Calculations on the band of the C-H stretch of CH2 bonded to two C (mixed with the symmetric C-H stretch of CH2 bonded to two C; one mode per cell) at the reacting site after the step O-H* + Ir(EtCp)(cod) → O-Ir(cod)* + EtCpH (cod = 1,5-cyclooctadiene) on α-cristobalite SiO2(101) with a single-silanol density of 4.9 nm⁻² (1.6 nm² supercell) with rev-vdW-DF2 (remark: not checked against measurements; the product may have lower forms) yield an absolute IR intensity A per cell (E-field perpendicular to the surface) of 1.4 km/mol.